As measured, Ge3N4 (P31c) has a bulk modulus of 178 GPa (α). α-Ge₃N₄ was studied in r2SCAN, where its bulk elastic modulus equals 186 GPa.